When Sr2Pt2Al (Immm) is calculated with r²SCAN, the magnitude of e²qQ/h at the Al site is 11.8 MHz and the max. NQR freq. (Al) is 3.43 MHz.

When C$_{3}$H$_{4}$N$_{4}$ (P$\bar{1}$, #2) is calculated with r²SCAN+rVV10, the elastic modulus c$_{24}$ is -1.0 GPa, the elastic modulus c$_{25}$ is -6.7 GPa, the elastic modulus c$_{26}$ is 10.1 GPa, the elastic modulus c$_{34}$ is 0.3 GPa, the elastic modulus c$_{35}$ is -3.0 GPa and the elastic modulus c$_{36}$ is -1.8 GPa.